Calculated properties

Al3Sc (Pm-3m), randomly placed interstitial H atoms, 12.0 per 100 lattice sites, begun on the site that a learned potential chose by DFT (PBEsol) (remark: the interstitials may not be on their most stable site) => change in energy per interstitial if begun instead on the site that a DFT search chose -0.02 eV